Simulation summary

Compound & Symmetry & Case & Functional & Remark & Result \\
\hline
N$_3$W$_2$Zr & No. 155 & - & OFR2 & - & E$_{form}$ -0.9 eV atom⁻¹ \\
ordered Hg$_{0.6}$Zn$_{0.4}$Te & No. 160 & - & DFT (r2SCAN) & - & E$_{form}$ -0.3 eV atom⁻¹ \\
CaO$_6$SnY$_2$ & No. 146 & - & MACE-MPA-0 (machine-learned potential) & without LO-TO splitting & highest phonon wavenumber at q = 0 (without LO–TO splitting) 563 cm-1 \\
C$_2$Cr$_2$Sr & No. 139 & -0.5% biaxial strain in the (001) plane & DFT (r2SCAN) & - & V/N 14 A^3/atom \\